DFT results

Calculations on MoFePtNi (No. 119) with DFT (r2SCAN) (remark: doubtful) yield a formation energy of -0.12 eV atom⁻¹.
Calculations on ZrTa3Al2C2 (No. 156) with vdW-DF3-opt2 (remark: doubtful: it includes the strain energy of another functional's geometry) yield a formation energy of -0.61 eV atom⁻¹.